Computed values

[r²SCANh] triclinic Ga₄Ag₄Se₃S₅ in P1, triclinic (remark: doubtful: it includes the strain energy of another functional's geometry): alloy formation enthalpy from the Pna21 parent compounds AgGaS₂ and AgGaSe₂ = 5.416 meV atom⁻¹